According to a hydrogen-like model (on r²SCAN+rVV10's band mass), interstitial Ag in Cd2Sn2SbAs3 (C2) (remark: a hydrogen-like estimate) has a defect's donor level, below the conduction-band bottom of 0.00 eV and a defect's deepest level, from the nearer band edge of 0.00 eV.